At the r2SCAN meta-GGA level, Hf₄ZnInN₂ (P6̄m2) shows a cell volume per atom of 16 Å³/atom.